Simulation summary

* zinc blende SiC, Pd incorporated on the C sublattice, charge +2, no free-carrier scattering: PBEsol (partly with r²SCAN force constants) + T-matrix and Boltzmann transport (remark: the same calculation in r2SCAN missed its lab check on dopants that give free carriers; the defect's scattering is probably a little low; may not be converged in the phonon mesh; from a small supercell, whose images affect the defect strongly) threshold defect concentration (lowering the lattice thermal conductivity at 300 K by 10%) 4.8e+18 cm⁻³, threshold defect concentration (lowering the lattice thermal conductivity at 300 K by 50%) 5.8e+19 cm⁻³